Sb2 Te3 [R3̄m] (ε_biax = +3% in the (0001) plane) was studied in r2SCAN+rVV10 (remark: doubtful: the gap is so narrow that the bands may be crossed or inverted), where its computed lowest direct band-gap energy E_dir equals 0.063 eV.